DFT results

Calculations on Ni3AlGe (space group P-1) with r2SCAN meta-GGA yield a distance between the nearest nickel and germanium atoms of 2.39 Å, a shortest Ni–Ni distance of 2.39 Å and a distance between the nearest nickel and aluminum atoms of 2.40 Å. Calculations on Hf2Mn2In (space group Cmmm) with r2SCAN meta-GGA yield a shortest Mn–Mn distance of 2.62 Å, a distance between the nearest manganese and indium atoms of 2.73 Å and a distance between the nearest hafnium and manganese atoms of 2.83 Å. With r2SCAN meta-GGA, we obtain for Ba8IrPdPt2 (space group Cmmm) a distance between the nearest barium and iridium atoms of 3.06 Å, a distance between the nearest barium and platinum atoms of 3.12 Å and a distance between the nearest barium and palladium atoms of 3.19 Å. Calculations on Sc6AlBi2 (space group P-62m) with r2SCAN meta-GGA yield a distance between the nearest scandium and aluminum atoms of 2.80 Å and a distance between the nearest scandium and bismuth atoms of 3.00 Å. Calculations on Y3Ni4Si4 (space group Immm) with r2SCAN meta-GGA yield a distance between the nearest nickel and silicon atoms of 2.26 Å, a distance between the nearest yttrium and silicon atoms of 2.98 Å and a distance between the nearest yttrium and nickel atoms of 3.01 Å. Calculations on K4SrBr6 (space group R-3c) with r2SCAN+rVV10 yield a distance between the nearest strontium and bromine atoms of 2.98 Å and a distance between the nearest potassium and bromine atoms of 3.27 Å. With r2SCAN+rVV10, we obtain for CsLiUS3 (space group Cmcm) a distance between the nearest lithium and sulfur atoms of 2.40 Å, a distance between the nearest uranium and sulfur atoms of 2.72 Å and a distance between the nearest cesium and sulfur atoms of 3.53 Å. With r2SCAN meta-GGA, we obtain for Hg3AsS4Cl (space group P63mc) a distance between the nearest arsenic and sulfur atoms of 2.28 Å, a distance between the nearest mercury and sulfur atoms of 2.47 Å and a distance between the nearest mercury and chlorine atoms of 2.95 Å. Calculations on Cs3La2TbS6 (space group C2/m) with r2SCAN+rVV10 yield a distance between the nearest terbium and sulfur atoms of 2.79 Å, a distance between the nearest lanthanum and sulfur atoms of 2.91 Å and a distance between the nearest cesium and sulfur atoms of 3.48 Å. With r2SCAN meta-GGA, we obtain for Hf2SnC (space group R-3m) a distance between the nearest hafnium and carbon atoms of 2.28 Å and a distance between the nearest hafnium and tin atoms of 3.09 Å. With r2SCAN meta-GGA, we obtain for Sc3PuS4 (space group R-3m) a distance between the nearest scandium and sulfur atoms of 2.60 Å and a distance between the nearest plutonium and sulfur atoms of 2.81 Å. With r2SCAN meta-GGA, we obtain for Li6FeH8 (space group Fm-3m) a distance between the nearest iron and hydrogen atoms of 1.64 Å and a distance between the nearest lithium and hydrogen atoms of 1.95 Å.